Calculated properties

Task: estimate the HSE06 result for a (110) slab of cubic indium mononitride (film 10.6 angstroms in thickness).
Answer: ionization potential 5.86 eV

Q: What does rVV10 give for a two-dimensional structure of beta-anhydrous magnesium chloride (P-3m1) (1-layer-thick film)?
A: The ionization potential is 8.35 eV.

Task: estimate the LDA result for a (100) slab of aluminium orthovanadate (AlVO4) (I-4m2) (film 3.7 angstroms in thickness).
Answer: ionization potential 8.10 eV

Task: estimate the PBE result for a (0001) slab of β-trisilicon tetranitride (P6_3/m) (film 4.4 angstroms in thickness).
Answer: ionization potential 5.86 eV

Task: estimate the r²SCAN+D3(BJ) result for a two-dimensional structure of Bi2Te2Se (R-3m) (3L).
Answer: ionization potential 5.10 eV

Task: estimate the LDA result for a (010) slab of TaAlLi4O6 (Amm2) (film 15.5 angstroms in thickness).
Answer: ionization potential 5.37 eV

Q: What does PBE give for v_Te^0 (next to 1 Bi and 2 Sb) in a sheet of BiSbSeTe2 (simulation box of 20 atoms) (remark: doubtful)?
A: The ionization potential is 4.77 eV.

Task: estimate the LDA result for a sheet of GeSb2Te4 (R3m) (1 layer) (remark: doubtful).
Answer: ionization potential 4.04 eV